DFT results

According to r2SCAN+rVV10, a Co dopant on an Al site in AlSb has a shortest Co–Sb bond length, q = 0 of 2.54 angstrom, an off-centre displacement of the Co atom at charge 0 of 0.05 angstrom, a shortest Co–Sb bond length, q = -1 of 2.56 angstrom, an off-centre displacement of the Co atom at charge -1 of 0.06 angstrom, a shortest Co–Sb bond length, q = -2 of 2.51 angstrom and an off-centre displacement of the Co atom at charge -2 of 0.10 angstrom.